Computed values

[optB88-vdW//rev-vdW-DF2] the reaction N2H4* + F* → NH2NH* + HF* on Mo(321) precovered with 10.8 F per nm², 1.11 nm² cell (remark: the same calculation in rev-vdW-DF2 missed its lab check on clean surfaces' barriers; it binds differently on the clean surface): energy of the transition state less that on the clean surface, both relative to the gas = 1.31 eV
[HSE06 ΔSCF on r2SCAN geometries] wurtzite AlN (#186), pair made of Zr at the Al position and C at the N position, charge 0, atom: C with 3 Al at 1.92 Å and 1 Zr at 2.04 Å, part of the defect (remark: such values missed their lab check): core-level C 1s binding-energy shift (relative to C on N's site at charge -1) = 1.00 eV
[rev-vdW-DF2] bare Ru(0001) surface, band of the antisymmetric deformation of CH3 bonded to two Ru (the lower in wavenumber of 2 such; one mode per cell) at the reacting site after the step AlMe3 → AlMe2* + Me*, 1.0 nm² supercell (remark: not checked against measurements; the product may have lower forms): infrared intensity (per cell, field normal to the surface) = 0.0 km/mol
[r2SCAN] one additional W atom in an amorphous borosilicate network with four B atoms per 15 Si atoms, net charge +2, mean of per-cell minimum-energy sites (remark: the glass is a bond-switching model): Bader charge of W = 1.48 e, net spin moment = 4 μB